Simulation summary

Al3AsP2 (Cc), interstitial H; r2SCAN+rVV10, against HSE06's band edges; ionization energy of the deepest defect level, measured from the nearer band edge: 0.99 eV; E$_{C}$ − E$_{D}$: 0.99 eV; acceptor CTL w.r.t. VBM: 1.18 eV; formation energy of H_i⁺ at the VBM: 0.89 eV
Ca2In2O5 (Pnma), (141) surface; r2SCAN; surface energy γ: 1.26 J/m^2
ZrRu2B2 (Fddd); r2SCAN; net spin moment: 0.00 μ_B/atom
monoclinic SnGa$_{2}$MgN$_{4}$ (Pc); r2SCAN; formation enthalpy: -0.55 eV per atom
triclinic Tl$_{2}$GeO$_{3}$ (P$\bar{1}$), (1$\bar{1}$1)-oriented surface; r2SCAN; surface energy γ: 0.24 J/m^2
La2MgO4 (Cmce), element: O, temperature: 1200, vacancies: 2; PET-MAD corrected by r2SCAN, by classical dynamics; base-10 logarithm of the oxygen tracer diffusivity D* (or its upper bound) at 1200 K and 2% vacancies on the O sublattice, by MD using a DFT-corrected machine-learning potential: -7.20 cm²/s; log10 partial ionic conductivity of oxygen at 1200 K with 2% of O sites unoccupied (DFT-corrected force-field MD, value or upper bound): -1.75 S/cm; O diffusion activation energy E$_{a}$ (2% of O sites vacant, MD with a DFT-corrected MLIP): 0.85 eV
tetragonal Ca$_{2}$Cs$_{7}$H$_{11}$ (I4/mmm); an estimate of Ce³⁺'s light (r2SCAN+U ΔSCF and a learned potential's force constants, scaled to measurement); estimated E$_{em}$ (Ce³⁺, 5d→4f): 1.97 eV
hexagonal Al$_{5}$C$_{3}$N (P6$_{3}$mc), (10$\bar{1}$0)-oriented surface; r2SCAN; surface energy γ: 1.63 J/m^2
trigonal GaCo$_{3}$FeTi$_{2}$Ge (P3m1), (10$\bar{1}$2)-oriented surface; r2SCAN; surface energy γ: 1.95 J/m^2
triclinic Sn$_{9}$Cd$_{11}$Li$_{18}$SbHS$_{39}$ (P1), neutral Cd vacancy, cadmium chemical potential at its upper limit; r2SCAN; E$_{form}$: 0.39 eV
orthorhombic La$_{4}$O$_{4}$SeS$_{2}$ (Amm2); r2SCAN; net spin moment: 0.00 μ_B/atom
tetragonal Au$_{2}$BeO$_{4}$ (I4$_{1}$/a); r2SCAN+rVV10; K$_{0}$: 163 GPa
rhombohedral NiCu$_{24}$Dy$_{4}$Na$_{3}$O$_{32}$ (R$\bar{3}$); r2SCAN+U (remark: 4f moments left out; the magnetic order is undecided); highest magnetic moment on any atom: 1.73 μB; saturation magnetisation μ_0M_s: 0.01 T; abs((N_↑ − N_↓)/(N_↑ + N_↓)) at E$_{F}$: 17 %
Cs3Pb4CuF12 (I-42m); HSE06; calculated electronic band gap: 2.66 eV
monoclinic CdMgSrP$_{2}$ (P2$_{1}$/m); PBEsol; volumetric mass density: 4.16 g/cm³; energy relative to competing phases: 8 meV atom⁻¹
orthorhombic GaLiSiO$_{4}$ (Imma), (001)-oriented surface; r2SCAN; surface energy γ: 1.24 J/m^2
Gd2Si2O7 (Pnma); r2SCAN; elongation of the equilibrium crystal habit: 1.26; flatness of the crystal's equilibrium form: 1; area fraction of the dominant facet family in the Wulff shape: 49 %; mean specific surface energy of the Wulff polyhedron: 1.13 J/m^2; formation energy of a 5-nanometer particle: -3.318 eV per atom; Wadell sphericity of the Wulff polyhedron: 0.90
cubic Sn$_{2}$Ca$_{6}$O (Fm$\bar{3}$m), (311)-oriented surface; r2SCAN; surface energy γ: 0.84 J/m^2
cubic Th$_{7}$CeO$_{16}$ (Fm$\bar{3}$m), (111)-oriented surface; r2SCAN (remark: with the H2O split); E$_{ads}$(H$_{2}$O): -0.81 eV
orthorhombic Y$_{2}$LaO$_{4}$ (Cmcm), (023)-oriented surface; r2SCAN; surface energy γ: 0.92 J/m^2
orthorhombic beryllium silicon nitride (Pna2$_{1}$); r2SCAN; vertical energy gap from the conduction band edge to the next band up: 0.62 eV; minimum VB1–VB2 splitting over states near the VBM: 0.00 eV; smallest principal effective mass of holes: 1.02 m₀; largest principal effective mass of holes: 2.64 m₀; absolute VBM offset between spin channels: 0.00 eV; VB1–VB2 splitting at the VBM: 0.02 eV
monoclinic MnHgTe$_{3}$O$_{12}$ (P2); r2SCAN+U; V/N: 13.6 Å³ per atom
Ca3Pd2 (R-3); r2SCAN; V/N: 25.9 Å³ per atom
orthorhombic CaLiNaI$_{4}$ (Pnma); r2SCAN; net spin moment: 0.00 μ_B/atom